Computed values

* hexagonal pentamolybdenum trisilicide: revPBE (remark: doubtful: it includes the strain energy of another functional's geometry) formation energy -0.30 eV/atom [expt.: Mo5Si3 (tetragonal T1, I4/mcm): formation enthalpy = -67 kcal/mol (298 K)]
* Ir8Ge3Si [Pmm2]: revTPSS (remark: doubtful: it includes the strain energy of another functional's geometry) formation energy -0.16 eV/atom